Al4HfZr2C6 in R-3m, No. 166, Zr_i⁰ center, 52-atom cell; r2SCAN meta-GGA; largest shift of a host atom: 0.668 Å
La7In in Fm-3m, No. 225, V_La⁰ center (next to 2 In and 10 La), 32-atom cell, La-rich; DFT-LDA (remark: doubtful: it includes the strain energy of another functional's geometry); formation energy: 1.91 eV
Sc2Sb2Se3Te3 in Cm, No. 8, free-standing 2D crystal, 2 layers; HSEsol+SOC (remark: doubtful: the gap is so narrow that the bands may be crossed or inverted); calculated smallest direct gap: 0.052 eV
(110) Fe2CoPtNi2 surface in P4mm, No. 99, 7.3 Å film; HISS; density of states within about 0.2 eV of the Fermi level: 0.185 states/eV per atom; spin polarisation near the Fermi level: 33.87 %; largest spin moment on one atom: 3.358 μB
TiSiC2 in P-4m2, No. 115; r²SCAN+D3(BJ); formation energy: -0.19 eV per atom
Y4PSe2S in P2/m, No. 10, Sb_P center, 1 in 4; rVV10 (remark: doubtful: it includes the strain energy of another functional's geometry); substitution energy: 1.93 eV
Nb3W4Mo4, film, in (100) orientation,, about 14 Å thick (on the ordered crystal's own axes), with Ta for the outermost W; HSE06 hybrid DFT; calculated band gap: 0.00 eV
Sc6AlN7 in C2/m, (100) surface, 9.8 Å film; mBEEF; ionization energy: 3.82 eV
Ga6Al2N7P in P3m1; r²SCAN+SOC; formation energy: -0.72 eV per atom
(100) In2STe2 surface in Imm2, No. 44, 4.4 Å film; GGA-PBEsol; electron affinity: 4.29 eV
Ru2RhPt in P4mm, No. 99, V_Ru⁰ center (next to 4 Rh and 8 Ru), 32-atom cell; r2SCAN meta-GGA; density of states within about 0.4 eV of the Fermi level: 1.135 states/eV per atom
Ti3Pd4In2 in P-3m1, No. 164; WC; calculated band gap: 0.00 eV
Mo2V2S7Se in P1, No. 1, P_S center (site 1 of 7), 1 in 14; rVV10; substitution energy: 1.69 eV
HfIr6Si4 in P-6m2, No. 187, V_Si⁰ center (6-fold site), 33-atom cell; r²SCAN+SOC; density of states within about 0.4 eV of the Fermi level: 0.361 states/eV per atom
(101) V4SiSb2 surface in I4/mcm, No. 140, 8.4 Å film; r2SCAN meta-GGA; surface energy: 1.60 J/m²
Cd3SnSe4 in I-42m, No. 121, Tl_Sn center, 1 in 4; r²SCAN+D3(BJ); calculated widest gap near the Fermi level: 0.932 eV; calculated gap between filled and empty levels: 0.000 eV